Calculated properties

At the r2SCAN with HSE06 band edges level, As at an interstitial site in zinc-blende AlP (remark: a lower state may be missing; the guest may have taken a host atom's site; an unsure finite-size correction) shows a transition level above valence band (+3/+1) of 0.44 eV and a transition level below conduction band (+3/+1) of 1.84 eV.

At the ωB97X-D3(BJ) level, gaseous InH2(iPr)⁻ (doublet, anion of: dihydrido(isopropyl)indium) shows a zero-point energy of 2.785 eV.

At the HSE06 ΔSCF level, an O atom (bonded to 2 Si at 1.62 to 1.63 Å with an angle of 125°; 5.4 Å into the amorphous Si4O5N2 from the interface) in a stack of Si₄O₅N₂/Si(001) interface (remark: atoms' shifts narrowly missed their lab check; one small model of the interface) shows a core-level O 1s binding-energy shift (relative to the mean line inside the amorphous Si4O5N2) of -0.07 eV.

According to harmonic transition-state theory on RPBE//rev-vdW-DF2, the elementary step Al(C₂H₅)₃* → Al(C₂H₅)₂* + C₂H₅* over the Al/Ni termination of NiAl(110) after deposition of 12.8 Al atoms per nm² (0.94 nm² cell) (remark: no saddle, as the path falls straight to the products; may be too fast, as any rise to the separated fragments isn't counted) has a log10 of the reaction probability per collision from the gas (300 °C) of -4.4.

At the HSE06 (relaxed in HSE06) level, an O vacancy in amorphous InGaZnO4 of low density (4.75 g/cm³) (168-atom sample no. 5) (remark: a learned potential made the glass; not checked against measurements; corrected for the glass's own relaxation) shows a long-range migration barrier from the deepest site (charge +2) of 1.47 eV.

At the DFT (LDA) level, a bilayer of GaSe-type Ga2SSe (Se-Ga-Ga-S from the bottom) on H-MoTe2 in AbA BccB stacking (sites lettered from the bottom, anions in capitals, strained to a common lattice) (remark: not checked against measurements) shows a valence band maximum relative to the vacuum above of -5.456 eV and a conduction band minimum relative to the vacuum above of -4.378 eV.

According to ωB97M-V//ωB97X-D3(BJ), the O-loss channel forming S(OH)₂⁻ in DEA to gaseous SO(OH)₂ (parent molecule: sulfurous acid) (remark: not checked against measurements) has a thermochemical threshold energy at 0 K of 4.97 eV.

According to optB88-vdW//rev-vdW-DF2, AlCl₂* → AlCl* + Cl* on Ru(0001) (remark: this method puts whole depositions too far uphill) has a reaction energy (each species adsorbed separately) of -0.39 eV.

At the DFT (r2SCAN) level, barium-doped tetragonal Hf₀.₇₅Zr₀.₂₅O₂ (space group P42/nmc) with Ba on 3.12% of its cation sites and compensating vacancies on 1.56% of its O sites (stress-free, one quasi-random Hf23Zr8BaO63 cell) (remark: not checked against measurements; the tetragonal cell is distorted, and is tetragonal only on average) shows a mean optical permittivity of 4.81.

According to B2GP-PLYP-D3(BJ)//ωB97X-D3(BJ), the gas-phase dissociative electron attachment e⁻ + SiHFCl2 → SiHFCl⁻ + Cl (remark: not checked against measurements) has a thermochemical threshold energy at 0 K of 2.83 eV.

According to ωB97M-V//ωB97X-D3(BJ), the pre-reactive complex in the gas-phase reaction of HfCl₄ with SiH₃OH to give Hf(OSiH₃)Cl₃ and HCl (singlet; second reactant: a molecular model of a lone silanol, in its smallest model; surface modeled: silica) (remark: not checked against measurements) has an enthalpy at 298 K relative to the separated reactants of -69.7 kJ/mol.

According to DFT (r2SCAN), Si replacing In adjacent to P on the In site in InP (charge +1, Cs symmetry, local vibrational mode: the 3rd highest of 10 found about its light atoms) (remark: the defect has a further local mode, which wasn't calculated; further local modes may be missing) has an isotope shift of the harmonic wavenumber (³⁰Si in place of ²⁸Si at the defect's Si) of -7.3 cm-1.

According to PBEsol on HSE06 geometries, interstitial N in 3C-SiC (F-43m) (3C polytype, charge 0, spin 1/2, about C2v symmetry, nucleus: Si with 4 C at 1.85 to 1.89 Å, 4.41 Å from the atom with the most spin, mean of 4 alike) (remark: the isotropic part lacks core polarization) has an isotropic ²⁹Si hyperfine coupling a of -9.23 MHz and an axial ²⁹Si hyperfine coupling b (A∥ = a + 2b) of -1.23 MHz.

According to r2SCAN on r2SCAN+rVV10 geometries, one NH3 molecule in H-free amorphous silicon oxycarbide with 9 at.% C (Si₄₂C₁₀O₆₄ model) (remark: not checked against measurements; the glass is a bond-switching model; for the intact gas, which may also react with the glass; in some cells a lower path may be missing) has a barrier to permeation (highest point of the easiest path through the glass, relative to the free gas, median over 5 cells) of 0.47 eV and a barrier to diffusion (highest point of the easiest path through the glass, relative to the lowest site, median over 5 cells) of 1.55 eV.

At the PBEsol on rescaled r2SCAN geometries (VASP) level, Sn on Ga's site at the coherent twin boundary on (111) in GaP (F-43m) (a rotation twin, charge +1, relative to its site in the bulk on the polar fault's lower-energy side) (remark: not checked against measurements; uncertain by about 0.005 eV from the potential step across the fault) shows a site energy (1.2 Å from the fault's middle towards the anion face, in hexagonal stacking) of -0.023 eV and a site energy (2.0 Å from the fault's middle towards the cation face, in cubic stacking) of -0.012 eV.

According to r2SCAN with HSE06 band edges, Re replacing Ga in GaN (remark: spin-orbit coupling matters here, and is left out; less sure for a partly filled d or f shell; a charge may not be stable; an unsure finite-size correction; the host's gap may be too narrow) has a transition level above valence band (+4/+3) of 0.22 eV and a transition level below conduction band (+4/+3) of 2.99 eV.

According to HSE06 on r2SCAN+rVV10 geometries, zinc blende Al0.67Sc0.33N with Ge on 12.5% of the cation sites and compensating vacancies on 4.17% of the cation sites (stress-free, one quasi-random Al24Sc16Ge6N48 cell) (remark: not checked against measurements) has a highest filled level relative to the wurtzite phase's (aligned at the anions) of -0.08 eV and a lowest empty level relative to the wurtzite phase's (aligned at the anions) of -0.55 eV.

At the DD-r2SCAN level, Fe replacing In in bixbyite In₂O₃ (on the In site with 6 O neighbours at a mean 2.18 Å, net spin 3 μB at charge +2 and 4 μB at charge +1, in a metastable form at charge +1) (remark: such barriers missed their lab check, and real ones can be far lower) shows a Marcus capture barrier (electron capture at charge +2) of 1.07 eV.

According to ωB97M-V//ωB97X-D3(BJ), the gas-phase dissociative electron attachment e⁻ + InCl2(OtBu) → InCl(OtBu)⁻ + Cl (remark: not checked against measurements) has a thermochemical threshold energy at 0 K of 0.78 eV.

At the HSE06 ΔSCF on r2SCAN+rVV10 geometries level, an O atom (bonded to Mo, and to Ga of the surface; one of 2 alike) of intact adsorbed MoO2Cl2 on clean GaAs(110) (coverage 0.74 per nm²) (remark: its lab check passed, but had no case like this; less sure, as electrons probably drifted into a level that the hole pulls down) shows a core-level O 1s binding energy (from the vacuum level of the adsorbate-free surface, calibrated to one measured line) of 536.12 eV.

At the r2SCAN+rVV10 level, Pca2₁ HfO₂ with 3.12% Mg on cation sites, compensated by vacancies on 1.56% of O sites ((001) film at +1% biaxial strain, one quasi-random Hf31MgO63 cell, uniform polarization reversal with oxygen crossing the cation planes, through Pbcm) shows a volume per cation site (at the transition state) of 32.70 Å³ and a computed band gap (at the transition state) of 3.85 eV.

At the binary-encounter-Bethe (BEB) theory on Hartree-Fock orbitals with an ωB97M-V threshold level, gaseous SiCl(NMe2) (name: chloro(dimethylamido)silicon) (remark: not checked against measurements) shows a peak total electron-impact ionization cross section of 13.8 Å² and an electron energy at the peak of the ionization cross section of 70 eV.

At the r2SCAN+rVV10//rev-vdW-DF2 level, the elementary step N2H4* → 2NH2* on the Cu(111) surface (remark: not checked against measurements) shows a reaction energy (each species adsorbed separately) of -1.27 eV.

According to r2SCAN+rVV10, the reaction H* + H* → H2(g) (recombinative desorption) at neighbouring atoms of two dimers in one row (Si-H and Si-H) on H-passivated Si(001)-(2×1) with one As atom immediately below the reaction site (2.36 nm² cell) has a zero-point correction to the activation barrier of -0.13 eV and a zero-point correction to the reaction energy (to the separated products) of -0.15 eV.